First-principles data

Task: estimate the DFT (PBEsol) result for Co2AlGe2 (space group P-3m1) (+1% biaxial strain in the (0001) plane).
Answer: electronic DOS in a window of about ±0.2 eV centered on the Fermi energy 0.368 states/eV per atom, strain energy per atom 2.196 meV/atom and average in-plane normal stress (+ tensile, − compressive) 2.550 GPa

Task: estimate the DFT (r2SCAN) result for Hf₂SnN (space group P6₃/mmc) (lattice parameters set to Hf₂GeN values).
Answer: electronic DOS in a window of about ±0.2 eV centered on the Fermi energy 0.348 states/eV per atom

Task: estimate the SOGGA result for Hf3ZrCN3 (space group Pm-3m).
Answer: electronic DOS in a window of about ±0.2 eV centered on the Fermi energy 0.269 states/eV per atom

Q: What does HSE12 give for Ca₂ZnNSb (space group P4/mmm)?
A: The electronic DOS in a window of about ±0.2 eV centered on the Fermi energy is 0.046 states/eV per atom, the Hill-averaged shear modulus G_H is 52.27 GPa, the Young's modulus E in the Hill approximation is 125.9 GPa, the second-order elastic constant C11 is 131.0 GPa, the second-order elastic constant C12 is 19.27 GPa and the second-order elastic constant C13 is 50.67 GPa.

Q: What does AM05 give for ordered ZnS₀.₅Se₀.₂₅Te₀.₂₅ (space group P4mm)?
A: The electronic DOS in a window of about ±0.2 eV centered on the Fermi energy is 0.111 states/eV per atom.

Task: estimate the DFT (LDA) result for CoNi₃Pt₂ (space group P3m1).
Answer: electronic DOS in a window of about ±0.2 eV centered on the Fermi energy 1.520 states/eV per atom, spin polarization around the Fermi energy -60.92 % and max. atomic spin moment m_s 1.716 μB

Task: estimate the hybrid DFT (HSE06) result for ordered PbGe₀.₅Sn₀.₅ (space group P3m1).
Answer: electronic DOS in a window of about ±0.2 eV centered on the Fermi energy 0.113 states/eV per atom, Hill-averaged shear modulus G_H 18.29 GPa, Young's modulus E in the Hill approximation 47.26 GPa, second-order elastic constant C11 62.95 GPa, second-order elastic constant C12 28.89 GPa and second-order elastic constant C13 21.43 GPa

Task: estimate the BLYP result for ordered Hf₀.₅Zr₀.₅Ni₂Al (space group P6̄m2).
Answer: electronic DOS in a window of about ±0.2 eV centered on the Fermi energy 0.704 states/eV per atom

Q: What does r²SCAN+SOC give for ScMoSnN (space group P3̄m1)?
A: The electronic DOS in a window of about ±0.2 eV centered on the Fermi energy is 0.539 states/eV per atom.

Q: What does DFT (r2SCAN) give for PtAl (space group Pmmn)?
A: The electronic DOS in a window of about ±0.2 eV centered on the Fermi energy is 0.380 states/eV per atom and the average Fermi velocity is 6.700 10⁵ m/s.

Q: What does optB88-vdW give for AuPd₂Zn (space group I4/mmm)?
A: The electronic DOS in a window of about ±0.2 eV centered on the Fermi energy is 0.271 states/eV per atom and the average Fermi velocity is 8.570 10⁵ m/s.

Task: estimate the PBEsol+U result for Au₂CrO₂ (space group P3̄m1) (lattice parameters set to Ag₂CrO₂ values) (remark: doubtful).
Answer: electronic DOS in a window of about ±0.2 eV centered on the Fermi energy 0.331 states/eV per atom

Q: What does DFT (PBEsol) give for Sc₃Rh₂Pt (space group P4/mmm) (remark: doubtful)?
A: The electronic DOS in a window of about ±0.2 eV centered on the Fermi energy is 0.472 states/eV per atom.

Q: What does r²SCAN+rVV10 give for rhombohedral Bi (+3% strain along the [11̄00] axis, no transverse cell relaxation)?
A: The electronic DOS in a window of about ±0.2 eV centered on the Fermi energy is 0.074 states/eV per atom, the strain energy per atom is 6.892 meV/atom and the uniaxial tensile stress (negative in compression) is 2.100 GPa.

Q: What does DFT (r2SCAN) give for MoPt2 (space group Immm) (-1.5% uniaxial strain along [100])?
A: The electronic DOS in a window of about ±0.2 eV centered on the Fermi energy is 0.593 states/eV per atom, the average Fermi velocity is 5.456 10⁵ m/s, the strain energy per atom is 4.131 meV/atom and the uniaxial tensile stress (negative in compression) is -6.194 GPa.

Q: What does hybrid DFT (HSE06) give for Ag₃Al (space group Cmmm)?
A: The electronic DOS in a window of about ±0.2 eV centered on the Fermi energy is 0.243 states/eV per atom and the average Fermi velocity is 11.05 10⁵ m/s.

Task: estimate the hybrid DFT (HSE06) result for Ru₂AuAl₃ (space group P4/mmm) (lattice parameters set to Ru₂CuAl₃ values).
Answer: electronic DOS in a window of about ±0.2 eV centered on the Fermi energy 0.167 states/eV per atom

Q: What does SG4 give for Ta₃Ga (space group Pm3̄n)?
A: The electronic DOS in a window of about ±0.2 eV centered on the Fermi energy is 1.401 states/eV per atom.

Task: estimate the MS1 result for ordered W₀.₅Mo₁.₅Nb (space group Amm2).
Answer: electronic DOS in a window of about ±0.2 eV centered on the Fermi energy 0.492 states/eV per atom

Q: What does DFT (r2SCAN) give for CaAl₃Au₄ (space group P4/mmm) (lattice parameters set to CaMg₃Au₄ values)?
A: The electronic DOS in a window of about ±0.2 eV centered on the Fermi energy is 0.329 states/eV per atom.

Task: estimate the WC result for L12 PtCu₃ (+3% strain along the [110] axis, no transverse cell relaxation).
Answer: electronic DOS in a window of about ±0.2 eV centered on the Fermi energy 0.471 states/eV per atom and average Fermi velocity 5.612 10⁵ m/s

Q: What does LDA+SOC give for AuPbAs (space group P3m1)?
A: The electronic DOS in a window of about ±0.2 eV centered on the Fermi energy is 0.208 states/eV per atom.

Task: estimate the optPBE-vdW result for SrCu₂ (space group Fd3̄m) (lattice parameters set to SrPt₂ values).
Answer: electronic DOS in a window of about ±0.2 eV centered on the Fermi energy 0.608 states/eV per atom

Q: What does hybrid DFT (HSE06) give for CaPdCuZn (space group R3m)?
A: The electronic DOS in a window of about ±0.2 eV centered on the Fermi energy is 0.344 states/eV per atom and the average Fermi velocity is 9.386 10⁵ m/s.

Task: estimate the DFT (r2SCAN) result for LaGaAl (space group P-6m2).
Answer: electronic DOS in a window of about ±0.2 eV centered on the Fermi energy 0.506 states/eV per atom, average Fermi velocity 4.923 10⁵ m/s, intraband plasma frequency ω_p (isotropic average) 3.784 eV, free-carrier plasma energy in the ab plane 3.976 eV, unscreened plasma frequency along c 3.366 eV and direction-averaged resistivity scaling figure of merit (ρ_0λ) 18.12 10⁻¹⁶ Ω m²

Task: estimate the DFT (LDA) result for Pt2PdZn4 (space group I4/mmm).
Answer: electronic DOS in a window of about ±0.2 eV centered on the Fermi energy 0.258 states/eV per atom

Task: estimate the DFT (PBEsol) result for V₄IrAu (space group P4/mmm).
Answer: electronic DOS in a window of about ±0.2 eV centered on the Fermi energy 1.541 states/eV per atom, second-order elastic constant C11 245.8 GPa, second-order elastic constant C12 250.7 GPa, second-order elastic constant C13 190.7 GPa, second-order elastic constant C33 262.4 GPa and second-order elastic constant C44 67.40 GPa

Task: estimate the DFT (PBEsol) result for Al₂Ir (space group Pmmm) (lattice parameters set to Al₂Cu values) (remark: doubtful).
Answer: electronic DOS in a window of about ±0.2 eV centered on the Fermi energy 0.360 states/eV per atom

Q: What does hybrid DFT (HSE06) give for W₂Ru₃Al (space group P4/mmm) (lattice parameters set to Ti₂Ru₃Al values)?
A: The electronic DOS in a window of about ±0.2 eV centered on the Fermi energy is 0.683 states/eV per atom.

Task: estimate the r²SCAN+SOC result for Sc2ZrZnCu2Al3 (space group Amm2).
Answer: electronic DOS in a window of about ±0.2 eV centered on the Fermi energy 0.518 states/eV per atom

Task: estimate the DFT (PBEsol) result for Hf₄N₂AsTe (space group P6̄m2).
Answer: electronic DOS in a window of about ±0.2 eV centered on the Fermi energy 0.360 states/eV per atom, Hill-averaged shear modulus G_H 97.42 GPa, Young's modulus E in the Hill approximation 246.6 GPa, second-order elastic constant C11 276.4 GPa, second-order elastic constant C12 103.0 GPa and second-order elastic constant C13 128.5 GPa

Q: What does DFT (LDA) give for Zr₂N (space group P4₂/mnm)?
A: The electronic DOS in a window of about ±0.2 eV centered on the Fermi energy is 0.524 states/eV per atom.